DFT results

Formula & Symmetry & Case & Method & Remark & Result \\
\hline
C-type Dy$_{2}$O$_{3}$ & - & oxygen-site nitrogen (NO), with chemical potentials relative to the elements of 0 eV for N and 0 eV for O & r2SCAN with HSE06 band edges & an unsure finite-size correction; the guest's 4f shell is frozen; not checked against measurements & E$_{f}$(q = +5, E$_{F}$ = E$_{VBM}$) 0.32 eV; E$_{f}$(q = +4, E$_{F}$ = E$_{VBM}$) 0.09 eV \\
tetragonal PbTiO3 & P4mm & K on Pb's site, in the growth that favours it most, with chemical potentials relative to the elements of -2.38 eV for K and -1.39 eV for Pb & r2SCAN with HSE06 band edges & not checked against measurements & E$_{f}$(q = -1, E$_{F}$ = E$_{VBM}$) 1.11 eV; formation energy ΔE$_{f}$ with the Fermi level at the center of the bandgap -0.42 eV \\
ordered ZnSe$_{0.25}$S$_{0.75}$ & P$\bar{4}$3m, cubic & interstitial manganese (Mn$_\text{i}$), an ordered alloy, in the growth that favours it most, with chemical potentials relative to the elements of -0.45 eV for Mn & r2SCAN with HSE06 band edges & a lower state may be missing; the defect may not keep this charge in a larger cell; not checked against measurements & E$_{f}$(q = -2, E$_{F}$ = E$_{VBM}$) 10.35 eV \\
ordered Mg$_{0.75}$Cd$_{0.25}$Te & P$\bar{4}$3m, cubic & magnesium-site yttrium (YMg), an ordered alloy, in the growth that favours it most, with chemical potentials relative to the elements of -2.67 eV for Y and -1.02 eV for Mg & r2SCAN+rVV10 with HSE06 band edges & not checked against measurements & E$_{f}$(q = +1, E$_{F}$ = E$_{VBM}$) -0.42 eV; E$_{f}$(q = -1, E$_{F}$ = E$_{VBM}$) 4.56 eV; E$_{f}$(q = -2, E$_{F}$ = E$_{VBM}$) 7.92 eV; E$_{f}$(q = -3, E$_{F}$ = E$_{VBM}$) 10.73 eV; formation energy ΔE$_{f}$ with the Fermi level at the center of the bandgap 0.95 eV \\
luzonite Ga$_{0.75}$Al$_{0.25}$As & - & aluminum-site silver (AgAl), an ordered alloy, in the growth that favours it most, with chemical potentials relative to the elements of 0 eV for Ag and -1.25 eV for Al & r2SCAN with HSE06 band edges & not converged with the cell's size; not checked against measurements & E$_{f}$(q = +1, E$_{F}$ = E$_{VBM}$) 1.86 eV \\
zinc-blende AlP & F$\bar{4}$3m, cubic & phosphorus-site tellurium (TeP), in the growth that favours it most, with chemical potentials relative to the elements of -0.95 eV for Te and -1.49 eV for P & r2SCAN with HSE06 band edges & not checked against measurements & E$_{f}$(q = +1, E$_{F}$ = E$_{VBM}$) -1.09 eV; formation energy ΔE$_{f}$ with the Fermi level at the center of the bandgap 0.05 eV \\
rhombohedral AlLaO$_{3}$ & R$\bar{3}$c, rhombohedral & oxygen-site silicon (SiO), in the growth that favours it most, with chemical potentials relative to the elements of -0.15 eV for Si and -5.33 eV for O & r2SCAN with HSE06 band edges & not checked against measurements & E$_{f}$(q = +3, E$_{F}$ = E$_{VBM}$) -2.93 eV; E$_{f}$(q = +2, E$_{F}$ = E$_{VBM}$) 0.36 eV; E$_{f}$(q = +1, E$_{F}$ = E$_{VBM}$) 4.00 eV; E$_{f}$(q = 0, E$_{F}$ = E$_{VBM}$) 7.57 eV; E$_{f}$(q = -1, E$_{F}$ = E$_{VBM}$) 11.62 eV \\
ordered Mg$_{0.5}$Zn$_{0.5}$Se & P$\bar{4}$m2, tetragonal & selenium-site germanium (GeSe), an ordered alloy, in the growth that favours it most, with chemical potentials relative to the elements of 0 eV for Ge and -1.66 eV for Se & r2SCAN+rVV10 with HSE06 band edges & an unsure finite-size correction; not checked against measurements & E$_{f}$(q = +3, E$_{F}$ = E$_{VBM}$) 0.68 eV \\